First-principles data

CuGaSi2O6 (R3) by r²SCAN -> mean atomic volume 9 Å³ per atom
FeCo4Ni4 (0 0 1) surface (I4/mmm, tetragonal), slab thickness = 6.9 Å by PBEsol -> mean density of states in a window of roughly ±0.2 eV centred on EF 1.315 states/eV per atom, spin polarisation in the vicinity of the Fermi level -72.79 %, largest local magnetic moment (spin contribution) 2.947 μB
MgHg2Zn2Se5 (I-4m2, tetragonal) by PBEsol+D3(BJ) -> hole conductivity effective mass (directional harmonic mean) 0.103 m₀
Pd4Au5 (1 0 0) surface (I4/mmm, tetragonal), slab thickness = 17.0 Å by LDA (remark: doubtful) -> WF 5.2 eV
BaSrPt2Te2 (Imm2) by r²SCAN+rVV10 -> mean atomic volume 27 Å³ per atom
CdZn3S3Se (Cm) by PBEsol -> isotropic aggregate VS 2.389 km/s, Debye temperature ΘD from the average sound velocity 287.7 K
SrNi4In2 (I4/mcm), (101) surface, 13.8 Å film by PBEsol -> mean density of states in a window of roughly ±0.2 eV centred on EF 0.861 states/eV per atom
Mg3Y2CuAu (Amm2, orthorhombic) by PBEsol -> mean atomic volume 23 Å³ per atom
Ti3Sn (Pm-3m, cubic), Pb at the Sn position (Pb_{Sn}), 1 of 8 replaced by LDA -> mean density of states in a window of roughly ±0.4 eV centred on EF 1.548 states/eV per atom
Pt2Ag3 (P2/m, monoclinic), neutral C at an interstitial site (C_{i}), Ag-rich environment, 40 atoms per supercell by r²SCAN+SOC (remark: doubtful: it includes the strain energy of another functional's geometry) -> defect formation enthalpy ΔHf 1.4 eV
SnPtO4 (C2/m), sheet, 2 layers by sX-LDA -> calculated smallest direct gap 3.938 eV
MgRuGa (1 0 0) surface (Amm2, orthorhombic), slab thickness = 6.3 Å by LDA -> calculated band gap 0.0 eV